DFT results

Crystal & System & Functional & Remark & Harmonic wavenumber [cm-1] & Harmonic wavenumber with D in place of H [cm-1] \\
\hline
Q³ α-cristobalite SiO2(101) surface (4.9 SiOH nm⁻²) & band of the Si-O stretch of O bonded to Hf and Si (mixed with the Hf-O stretch of O bonded to Hf and Si; one mode per cell) at the reacting site after the step Hf-O-H* + Zr(NMe2)4 → Hf-O-Zr(NMe2)3* + HNMe2 (earlier: HfCl4 binds at O-H and loses Cl as HCl, then H2O replaces the grafted group's Cl with OH, releasing HCl (three times)), 1.6 nm² supercell & r2SCAN+rVV10 & such values missed their lab check in r2SCAN+rVV10; the product may have lower forms & 1048 & 1041 \\